Relaxed structures from a DFT study of these cases:
- P on Si's site with added H near the interface of Si3N4 on Si(001)
- P on Si's site near the interface of Si3N4 on Si(001)

They can include metastable forms and reference structures, such as a clean host or a free molecule. Learned potentials proposed many of the starting structures, and made any amorphous part.

A periodic cell (H19N72PSi162), relaxed in r2SCAN:
254
Lattice="11.5491 0 0 0 11.5491 0 0.5542 0.4135 28.1478" pbc="T T T"
N 6.867 3.533 0.041
Si 6.566 8.954 0.039
N 11.406 5.03 0.094
N 6.562 10.642 0.123
H 0.11 5.995 0.27
N 4.044 3.938 0.469
N 4.162 0.227 0.573
Si 9.718 0.462 0.797
Si 9.924 4.563 0.978
Si 9.72 8.474 0.97
Si 2.484 3.464 1.144
Si 5.645 3.804 1.224
Si 2.553 11.524 1.236
Si 2.817 7.731 1.323
Si 5.651 11.418 1.412
Si 5.214 7.841 1.544
Si 9.966 2.373 2.218
Si 2.126 5.67 2.338
Si 9.769 6.397 2.375
Si 5.887 5.821 2.517
Si 9.632 10.211 2.484
Si 5.992 1.917 2.589
Si 2.167 9.643 2.575
Si 2.268 1.81 2.704
Si 5.719 9.683 2.931
Si 8.04 2.164 3.736
Si 0.185 6.062 3.696
Si 0.202 2.158 3.786
Si 7.879 6.063 3.781
Si 0.102 9.891 3.765
Si 3.96 5.786 3.887
Si 7.828 9.855 3.957
Si 4.139 1.932 4.064
Si 3.841 9.741 4.22
Si 0.179 4.118 5.109
Si 7.928 4.088 5.12
Si 0.17 7.932 5.137
Si 0.168 0.233 5.189
Si 7.893 0.268 5.242
Si 4.046 3.94 5.293
Si 3.947 7.713 5.326
Si 7.855 7.902 5.257
Si 4.004 0.12 5.506
Si 9.826 4.069 6.519
Si 9.827 0.194 6.609
Si 2.065 4.044 6.553
Si 6.013 4.045 6.556
Si 5.926 7.848 6.607
Si 2.01 7.852 6.621
Si 9.827 7.867 6.563
Si 2.002 0.215 6.697
Si 6.01 0.188 6.697
Si 9.805 2.166 7.926
Si 9.802 5.956 7.944
Si 2.048 2.174 7.979
Si 5.971 2.162 7.972
Si 2.055 5.936 7.962
Si 5.967 5.939 7.963
Si 2.053 9.777 7.99
Si 5.991 9.755 7.983
Si 9.812 9.781 7.968
Si 4.01 2.163 9.298
Si 7.89 2.187 9.315
Si 11.698 2.179 9.333
Si 11.708 5.948 9.33
Si 4.008 5.961 9.29
Si 7.879 5.961 9.327
Si 4.023 9.78 9.318
Si 7.91 9.758 9.389
P 11.713 9.762 9.352
Si 4.018 0.192 10.599
Si 7.822 0.231 10.584
Si 11.748 0.197 10.606
Si 3.998 4.075 10.687
Si 7.887 4.082 10.729
Si 11.71 7.843 10.74
Si 4.015 7.851 10.702
Si 11.703 4.079 10.762
Si 7.863 7.827 10.754
H 9.774 9.997 10.789
Si 9.78 11.392 11.782
Si 5.928 0.237 11.938
Si 2.115 0.204 11.954
Si 5.915 4.085 12.048
Si 9.794 4.017 12.119
Si 2.107 4.082 12.098
Si 5.912 7.828 12.109
Si 9.783 7.791 12.121
Si 2.116 7.851 12.112
Si 9.818 1.919 13.15
Si 5.886 2.131 13.329
Si 2.064 9.861 13.34
Si 5.978 9.872 13.282
Si 2.128 2.104 13.357
Si 9.791 9.717 13.422
Si 2.125 5.937 13.596
Si 5.88 5.912 13.564
Si 9.809 5.894 13.579
Si 7.897 1.998 14.486
Si 11.687 2.009 14.561
Si 4.045 10.021 14.574
Si 7.85 9.726 14.707
Si 11.71 9.77 14.746
Si 4.02 2.191 14.79
Si 7.816 5.834 14.915
Si 11.755 5.913 14.991
Si 4.019 5.931 15.11
Si 7.848 11.724 15.919
Si 4.117 8.222 15.978
Si 11.645 11.732 16.022
Si 4.011 0.279 16.128
Si 7.879 3.716 16.052
Si 11.72 3.77 16.081
Si 7.765 7.845 16.159
Si 11.844 7.962 16.261
Si 3.993 3.805 16.567
H 9.611 9.779 17.132
Si 9.682 0.674 17.283
Si 9.802 3.148 17.276
Si 9.739 8.291 17.312
Si 2.357 8.676 17.404
Si 6.031 11.7 17.384
Si 1.991 11.787 17.402
Si 5.908 8.525 17.471
Si 6.182 3.215 17.629
Si 1.81 3.307 17.726
N 6.078 10.131 18.179
N 2.11 10.246 18.264
N 6.283 1.549 18.451
N 1.634 1.641 18.485
N 2.775 7.435 18.56
H 6.383 6.665 18.806
N 5.66 7.378 18.753
N 9.814 3.996 18.866
N 6.659 4.333 18.934
N 1.344 4.527 18.936
H 11.584 7.178 18.915
H 6.813 10.097 18.897
N 4.026 5.1 19.437
Si 4.184 6.834 19.415
N 11.133 9.888 19.446
Si 9.93 11.155 19.401
Si 1.357 7.331 19.549
Si 9.824 8.712 19.616
Si 8.236 4.066 19.663
Si 11.339 4.248 19.753
Si 1.246 10.147 19.797
Si 0.789 1.367 20.05
N 8.75 10.076 20.124
N 10.675 0.869 20.226
Si 6.424 1.685 20.21
Si 5.381 4.301 20.18
Si 2.478 4.891 20.263
H 10.054 1.654 20.395
N 7.834 2.618 20.607
N 1.635 8.732 20.56
N 5.114 2.705 20.695
N 0.513 2.926 20.655
N 1.753 6.329 20.824
N 1.596 11.534 20.811
H 4.008 10.246 20.874
N 9.303 7.76 20.99
H 6.137 8.665 21.037
N 8.401 5.047 21.079
N 4.164 7.172 21.191
N 10.959 5.067 21.265
N 6.001 0.562 21.502
Si 2.586 7.723 21.536
H 6.527 5.794 21.599
Si 8.356 9.216 21.601
N 5.792 5.1 21.661
Si 9.603 6.148 21.679
N 6.629 9.216 21.739
N 3.101 4.372 21.813
N 3.997 10.395 21.885
Si 11.257 3.487 22.04
Si 8.307 3.587 21.987
Si 4.894 1.796 22.15
Si 4.296 5.7 22.211
Si 2.661 11.473 22.229
Si 5.709 10.573 22.289
N 3.18 1.575 22.362
N 9.792 2.776 22.377
H 11.603 8.761 22.484
Si 2.513 3.106 22.834
H 11.034 11.568 22.799
N 11.317 7.972 23.053
N 2.421 8.078 23.122
N 0.828 3.041 23.215
N 8.972 9.538 23.233
N 9.297 6.414 23.417
N 7.998 3.807 23.702
N 5.449 2.034 23.812
Si 9.825 8.082 23.829
N 2.107 10.839 23.809
N 10.9 11.523 23.81
N 8.23 0.942 23.854
Si 9.113 2.413 23.898
N 4.228 5.943 23.917
Si 1.113 7.43 23.938
N 6.06 10.823 24.001
N 1.365 5.787 24.092
H 4.446 7.924 24.24
Si 9.237 11.08 24.176
Si 2.678 9.248 24.321
Si 6.596 0.882 24.439
N 3.088 3.527 24.375
H 0.601 5.272 24.518
Si 8.396 5.324 24.475
Si 2.833 5.201 24.745
N 4.311 8.821 24.697
Si 11.99 2.744 24.838
Si 0.807 11.54 24.773
N 7.049 6.3 24.886
Si 5.502 5.638 25.019
N 10.283 2.51 25.07
Si 4.475 2.795 25.066
N 1.414 8.433 25.333
Si 5.566 9.771 25.285
N 1.3 1.486 25.533
N 10.105 8.395 25.556
N 5.247 4.136 25.793
N 11.951 4.083 25.903
N 8.819 10.838 25.855
N 9.115 4.881 26.011
N 11.895 10.715 26.147
N 6.585 1.008 26.185
Si 10.31 3.721 26.249
N 3.933 1.73 26.313
N 6.991 8.84 26.283
Si 11.671 9.037 26.264
Si 6.776 7.075 26.443
Si 8.828 9.225 26.354
N 2.821 5.336 26.487
N 4.759 10.579 26.524
N 5.2 6.518 26.572
Si 2.313 1.718 26.937
Si 5.045 0.635 26.999
H 4.043 10.039 26.991
Si 8.009 11.94 27.028
Si 4.449 5.061 27.072
Si 1.421 4.576 27.158
H 10.264 3.258 27.634
Si 8.588 5.084 27.681
N 7.796 6.584 27.691
Si 12.004 11.079 27.824
N 9.04 1.331 27.9
N 2.063 3.183 27.938
H 2.991 8.333 28.04
N 11.609 9.251 28.032
N 2.044 11.885 27.994
H 7.761 2.979 28.135
H 8.391 7.313 28.075
N 8.848 9.004 28.065

A periodic cell (H19N72PSi162), relaxed in r2SCAN:
254
Lattice="11.5491 0 0 0 11.5491 0 0.5542 0.4135 28.1478" pbc="T T T"
N 6.843 3.531 0.034
Si 6.552 8.949 0.038
N 11.393 5.029 0.084
N 6.548 10.638 0.122
H 0.09 5.997 0.256
N 4.014 3.934 0.455
N 4.142 0.22 0.566
Si 9.703 0.46 0.791
Si 9.915 4.556 0.971
Si 9.708 8.47 0.967
Si 2.46 3.462 1.14
Si 5.61 3.799 1.208
Si 2.535 11.519 1.233
Si 2.79 7.725 1.319
Si 5.628 11.413 1.407
Si 5.186 7.834 1.531
Si 9.951 2.373 2.209
Si 2.104 5.665 2.341
Si 9.752 6.389 2.367
Si 5.847 5.806 2.496
Si 9.61 10.208 2.476
Si 5.952 1.922 2.57
Si 2.142 9.638 2.571
Si 2.247 1.806 2.699
Si 5.687 9.674 2.92
Si 7.999 2.186 3.688
Si 7.838 6.037 3.735
Si 0.166 6.056 3.698
Si 0.183 2.15 3.784
Si 0.076 9.886 3.761
Si 3.936 5.78 3.896
Si 7.795 9.853 3.934
Si 4.113 1.923 4.066
Si 3.815 9.734 4.219
Si 0.168 4.11 5.108
Si 7.912 4.084 5.107
Si 0.128 7.928 5.135
Si 0.126 0.225 5.188
Si 7.827 0.305 5.165
Si 7.79 7.865 5.189
Si 4.031 3.928 5.301
Si 3.903 7.713 5.34
Si 3.958 0.109 5.512
Si 9.725 0.221 6.522
Si 9.815 4.064 6.514
Si 9.734 7.829 6.482
Si 2.049 4.03 6.563
Si 6.008 4.033 6.557
Si 5.904 7.84 6.595
Si 1.96 7.85 6.639
Si 1.954 0.195 6.714
Si 5.987 0.191 6.673
Si 9.617 9.784 7.759
Si 9.797 2.145 7.904
Si 9.797 5.963 7.925
Si 5.97 2.148 7.976
Si 2.041 2.155 7.991
Si 2.055 5.925 7.966
Si 5.96 5.933 7.956
Si 2.119 9.767 8.017
Si 5.991 9.761 7.962
H 10.883 9.778 8.536
Si 11.683 2.126 9.336
Si 4.012 2.153 9.304
Si 7.906 2.151 9.313
Si 7.883 5.947 9.309
Si 11.706 5.939 9.326
Si 4.012 5.958 9.295
Si 7.877 9.741 9.325
Si 4.072 9.776 9.302
P 0.997 9.739 9.973
Si 4.03 0.184 10.603
Si 7.903 0.179 10.591
Si 0.232 0.19 10.702
Si 4.005 4.071 10.688
Si 7.887 4.066 10.714
Si 11.726 4.053 10.746
Si 4.034 7.849 10.704
Si 7.888 7.823 10.726
Si 0.25 7.771 10.815
Si 5.968 0.223 11.924
Si 2.157 0.238 12.024
Si 5.926 4.084 12.048
Si 9.809 11.645 11.956
Si 2.128 4.083 12.113
Si 9.809 4.065 12.09
Si 5.94 7.826 12.101
Si 9.812 7.794 12.098
Si 2.175 7.798 12.183
Si 9.843 2.045 13.256
Si 5.91 2.126 13.319
Si 2.098 9.853 13.347
Si 5.99 9.869 13.279
Si 2.2 2.131 13.4
Si 9.814 9.752 13.368
Si 2.193 5.909 13.649
Si 5.907 5.911 13.567
Si 9.836 5.918 13.587
Si 7.887 2.013 14.523
Si 11.757 2.023 14.598
Si 4.068 10.017 14.589
Si 7.875 9.733 14.681
Si 11.731 9.776 14.725
Si 4.073 2.209 14.823
Si 7.841 5.843 14.917
Si 11.79 5.92 14.997
Si 4.07 5.909 15.151
Si 7.868 11.716 15.923
Si 4.146 8.216 15.989
Si 11.659 11.725 16.026
Si 4.035 0.281 16.138
Si 7.893 3.737 16.072
Si 11.733 3.788 16.104
Si 7.788 7.86 16.151
Si 11.857 7.975 16.253
Si 4.035 3.806 16.604
H 9.628 9.785 17.135
Si 9.698 0.676 17.288
Si 9.815 3.15 17.288
Si 9.756 8.297 17.312
Si 2.376 8.679 17.402
Si 6.051 11.698 17.393
Si 2.008 11.787 17.406
Si 5.929 8.527 17.479
Si 6.198 3.216 17.648
Si 1.828 3.307 17.736
N 6.103 10.132 18.188
N 2.124 10.246 18.265
N 6.309 1.548 18.458
N 1.643 1.639 18.487
N 2.79 7.434 18.556
H 6.409 6.678 18.838
N 5.679 7.381 18.763
N 9.824 3.998 18.875
N 6.673 4.337 18.945
N 1.356 4.525 18.942
H 11.602 7.177 18.901
H 6.839 10.098 18.905
N 4.038 5.103 19.439
Si 4.198 6.836 19.417
N 11.142 9.888 19.447
Si 9.938 11.153 19.405
Si 1.371 7.331 19.544
Si 9.832 8.71 19.617
Si 8.247 4.067 19.673
Si 11.349 4.25 19.759
Si 1.255 10.147 19.796
Si 0.793 1.366 20.052
N 8.757 10.075 20.122
N 10.68 0.868 20.232
Si 6.435 1.684 20.216
Si 5.391 4.301 20.186
Si 2.489 4.894 20.264
H 10.058 1.652 20.401
N 7.842 2.619 20.614
N 1.646 8.731 20.554
N 5.122 2.704 20.694
N 0.516 2.925 20.656
N 1.76 6.33 20.821
N 1.6 11.533 20.811
H 4.009 10.248 20.872
N 9.306 7.758 20.988
H 6.141 8.669 21.026
N 8.407 5.048 21.087
N 4.17 7.172 21.193
N 10.966 5.067 21.27
N 6.004 0.56 21.503
Si 2.591 7.723 21.535
H 6.532 5.794 21.608
Si 8.358 9.214 21.599
N 5.797 5.099 21.668
Si 9.609 6.149 21.685
N 6.631 9.217 21.733
N 3.105 4.369 21.811
N 3.998 10.393 21.883
Si 11.257 3.485 22.042
Si 8.309 3.589 21.994
Si 4.895 1.795 22.149
Si 4.299 5.699 22.213
Si 2.663 11.471 22.23
Si 5.71 10.57 22.288
N 3.181 1.573 22.357
N 9.793 2.777 22.383
H 11.596 8.763 22.486
Si 2.512 3.103 22.831
H 11.026 11.568 22.796
N 11.31 7.969 23.049
N 2.415 8.079 23.119
N 0.828 3.035 23.213
N 8.969 9.536 23.232
N 9.295 6.412 23.42
N 7.995 3.804 23.706
N 5.445 2.032 23.811
Si 9.821 8.08 23.831
N 2.104 10.838 23.807
N 10.895 11.521 23.806
N 8.225 0.94 23.854
Si 9.108 2.41 23.901
N 4.223 5.943 23.915
Si 1.107 7.428 23.933
N 6.057 10.819 23.999
N 1.359 5.785 24.079
H 4.44 7.919 24.237
Si 9.231 11.078 24.177
Si 2.672 9.246 24.321
Si 6.59 0.879 24.439
N 3.084 3.525 24.371
H 0.596 5.269 24.508
Si 8.392 5.321 24.478
Si 2.825 5.2 24.737
N 4.306 8.817 24.692
Si 11.984 2.741 24.835
Si 0.802 11.537 24.77
N 7.043 6.297 24.885
Si 5.497 5.635 25.017
N 10.278 2.504 25.073
Si 4.468 2.793 25.064
N 1.406 8.43 25.329
Si 5.56 9.766 25.283
N 1.292 1.484 25.529
N 10.097 8.393 25.556
N 5.238 4.135 25.79
N 11.942 4.087 25.891
N 8.81 10.835 25.854
N 9.106 4.875 26.014
N 11.888 10.712 26.142
N 6.573 1.005 26.184
Si 10.305 3.719 26.249
N 3.921 1.729 26.309
N 6.981 8.837 26.279
Si 11.663 9.034 26.262
Si 6.766 7.073 26.443
Si 8.818 9.223 26.353
N 2.807 5.338 26.477
N 4.746 10.576 26.516
N 5.191 6.516 26.567
Si 2.302 1.717 26.935
Si 5.031 0.63 26.994
H 4.038 10.032 26.991
Si 7.996 11.937 27.028
Si 1.409 4.577 27.149
Si 4.432 5.062 27.064
H 10.274 3.256 27.634
Si 8.572 5.077 27.682
N 7.786 6.581 27.69
Si 11.99 11.078 27.819
N 9.025 1.333 27.895
N 2.044 3.181 27.931
H 2.958 8.323 28.038
N 11.596 9.249 28.028
N 2.029 11.884 27.99
H 7.733 2.976 28.124
H 8.382 7.309 28.073
N 8.835 9 28.063

A periodic cell (H19N72PSi162), relaxed in r2SCAN:
254
Lattice="11.5491 0 0 0 11.5491 0 0.5542 0.4135 28.1478" pbc="T T T"
N 6.863 3.51 0.019
Si 6.562 8.943 0.041
N 11.398 5.018 0.091
N 6.558 10.632 0.12
H 0.106 5.98 0.277
N 4.037 3.912 0.46
N 4.156 0.218 0.57
Si 9.714 0.45 0.799
Si 9.919 4.547 0.977
Si 9.717 8.461 0.97
Si 2.479 3.446 1.143
Si 5.642 3.775 1.203
Si 2.549 11.509 1.235
Si 2.813 7.713 1.322
Si 5.644 11.405 1.409
Si 5.21 7.822 1.54
Si 9.963 2.358 2.221
Si 2.124 5.648 2.334
Si 9.765 6.378 2.37
Si 5.885 5.78 2.473
Si 9.627 10.197 2.483
Si 5.989 1.898 2.584
Si 2.162 9.626 2.572
Si 2.263 1.792 2.705
Si 5.711 9.67 2.924
Si 8.034 2.139 3.732
Si 0.181 6.043 3.693
Si 7.857 6.017 3.743
Si 0.197 2.139 3.791
Si 0.096 9.867 3.763
Si 3.979 5.733 3.857
Si 7.819 9.832 3.948
Si 4.136 1.9 4.064
Si 3.836 9.708 4.219
Si 0.179 4.101 5.112
Si 7.924 4.063 5.112
Si 0.16 7.91 5.136
Si 0.16 0.211 5.19
Si 7.893 0.244 5.241
Si 7.822 7.848 5.199
Si 4.045 3.906 5.294
Si 3.965 7.651 5.277
Si 3.986 0.088 5.511
Si 9.82 4.05 6.516
Si 9.767 7.818 6.504
Si 9.822 0.178 6.618
Si 2.066 4.022 6.56
Si 6.016 4.023 6.556
Si 2.047 7.804 6.569
Si 5.922 7.824 6.586
Si 1.983 0.197 6.712
Si 6.003 0.175 6.69
Si 9.814 2.153 7.929
Si 9.807 5.941 7.933
Si 2.079 9.715 7.921
Si 9.762 9.715 7.891
Si 5.974 2.143 7.981
Si 2.035 2.157 7.997
Si 2.056 5.921 7.957
Si 5.964 5.926 7.955
Si 5.959 9.745 7.973
P 11.693 8.898 8.762
Si 4.008 2.163 9.299
Si 7.907 2.154 9.319
Si 7.883 5.941 9.306
Si 11.71 5.9 9.337
Si 4.006 5.953 9.282
Si 3.994 9.781 9.325
Si 11.687 2.213 9.357
Si 7.885 9.739 9.351
H 0.299 10.729 9.888
Si 4.015 0.203 10.607
Si 7.9 0.192 10.607
Si 4 4.079 10.688
Si 7.88 4.07 10.719
Si 4.013 7.846 10.697
Si 7.864 7.814 10.736
Si 11.724 7.756 10.731
Si 11.742 0.378 10.759
Si 11.72 4.071 10.757
Si 5.956 0.233 11.924
Si 2.143 0.279 12.02
Si 5.915 4.094 12.049
Si 9.786 11.711 11.997
Si 2.116 4.104 12.107
Si 9.797 4.087 12.095
Si 5.914 7.84 12.102
Si 9.792 7.822 12.096
Si 2.116 7.88 12.111
Si 5.886 2.139 13.321
Si 9.795 2.091 13.295
Si 2.073 9.894 13.336
Si 5.977 9.882 13.279
Si 2.172 2.158 13.405
Si 9.8 9.785 13.359
Si 5.881 5.926 13.561
Si 9.808 5.945 13.583
Si 2.135 5.968 13.595
Si 7.847 2.045 14.55
Si 11.73 2.045 14.605
Si 4.048 10.04 14.577
Si 7.864 9.756 14.679
Si 11.71 9.799 14.72
Si 4.048 2.223 14.822
Si 7.814 5.869 14.916
Si 11.762 5.946 14.987
Si 4.025 5.952 15.115
Si 7.851 11.735 15.93
Si 4.125 8.242 15.981
Si 11.644 11.744 16.029
Si 4.019 0.296 16.135
Si 7.868 3.77 16.087
Si 11.721 3.813 16.105
Si 7.772 7.885 16.149
Si 11.842 7.996 16.249
Si 4.006 3.833 16.591
H 9.612 9.804 17.14
Si 9.683 0.695 17.292
Si 9.8 3.173 17.287
Si 9.742 8.315 17.311
Si 2.362 8.693 17.403
Si 6.033 11.715 17.395
Si 1.996 11.801 17.405
Si 5.911 8.546 17.474
Si 6.178 3.242 17.652
Si 1.815 3.325 17.737
N 6.08 10.148 18.193
N 2.113 10.26 18.265
N 6.286 1.568 18.456
N 1.634 1.655 18.486
N 2.775 7.446 18.554
N 5.661 7.389 18.747
H 6.387 6.679 18.81
N 9.814 4.013 18.877
N 1.346 4.54 18.945
H 11.588 7.191 18.907
H 6.815 10.111 18.91
N 6.659 4.353 18.955
N 4.028 5.112 19.444
Si 4.186 6.845 19.414
N 11.134 9.899 19.445
Si 9.93 11.164 19.407
Si 1.359 7.343 19.547
Si 9.826 8.721 19.618
Si 8.236 4.079 19.675
Si 11.341 4.261 19.762
Si 1.247 10.159 19.797
Si 0.789 1.377 20.053
N 8.752 10.084 20.128
N 10.675 0.879 20.23
Si 6.427 1.696 20.216
Si 5.38 4.314 20.197
Si 2.48 4.904 20.269
H 10.055 1.662 20.406
N 7.837 2.626 20.612
N 1.637 8.743 20.556
N 5.117 2.715 20.704
N 0.513 2.935 20.658
N 1.753 6.343 20.824
N 1.596 11.545 20.812
H 4.011 10.264 20.868
N 9.303 7.764 20.987
H 6.136 8.669 21.033
N 8.402 5.054 21.092
N 4.165 7.183 21.191
N 10.962 5.074 21.275
N 6.001 0.566 21.501
Si 2.587 7.736 21.535
H 6.526 5.804 21.616
Si 8.355 9.218 21.603
N 5.79 5.112 21.676
Si 9.605 6.155 21.687
N 6.629 9.22 21.736
N 3.099 4.382 21.816
N 3.996 10.4 21.881
Si 11.257 3.492 22.046
Si 8.309 3.591 21.995
Si 4.895 1.799 22.155
Si 4.292 5.713 22.219
Si 2.661 11.478 22.232
Si 5.709 10.575 22.289
N 3.18 1.579 22.361
N 9.794 2.778 22.38
H 11.6 8.766 22.492
Si 2.513 3.11 22.835
H 11.031 11.566 22.799
N 11.314 7.971 23.051
N 2.417 8.08 23.121
N 0.829 3.04 23.216
N 8.971 9.537 23.233
N 9.295 6.416 23.421
N 7.998 3.804 23.707
N 5.449 2.032 23.814
Si 9.824 8.082 23.833
N 2.106 10.839 23.808
N 10.899 11.518 23.809
N 8.229 0.94 23.855
Si 9.113 2.41 23.901
N 4.221 5.949 23.924
Si 1.111 7.429 23.936
N 6.059 10.821 24
N 1.361 5.787 24.093
H 4.442 7.918 24.241
Si 9.235 11.077 24.178
Si 2.676 9.248 24.322
Si 6.595 0.879 24.442
N 3.088 3.527 24.375
H 0.599 5.273 24.526
Si 8.395 5.322 24.479
Si 2.828 5.201 24.749
N 4.31 8.819 24.692
Si 11.991 2.739 24.838
Si 0.805 11.535 24.774
N 7.046 6.295 24.887
Si 5.499 5.635 25.022
N 10.284 2.505 25.07
Si 4.471 2.791 25.067
N 1.412 8.431 25.331
Si 5.566 9.766 25.284
N 1.299 1.481 25.531
N 10.104 8.391 25.556
N 5.244 4.132 25.791
N 11.951 4.079 25.9
N 8.814 10.831 25.854
N 9.118 4.878 26.01
N 11.891 10.71 26.147
N 6.583 1.004 26.186
Si 10.311 3.717 26.248
N 3.929 1.725 26.311
N 6.989 8.833 26.281
Si 11.668 9.032 26.265
Si 6.773 7.069 26.446
Si 8.824 9.219 26.355
N 2.816 5.331 26.49
N 4.755 10.574 26.518
N 5.197 6.511 26.575
Si 2.31 1.709 26.937
Si 5.041 0.629 26.998
H 4.046 10.031 26.992
Si 8.006 11.931 27.03
Si 4.445 5.053 27.072
Si 1.418 4.567 27.16
H 10.266 3.246 27.63
Si 8.584 5.07 27.679
N 7.796 6.572 27.689
Si 12.001 11.071 27.826
N 9.039 1.321 27.899
N 2.056 3.171 27.937
H 2.986 8.314 28.039
N 11.606 9.243 28.031
N 2.041 11.874 27.991
H 7.762 2.958 28.109
H 8.39 7.299 28.077
N 8.845 8.994 28.064
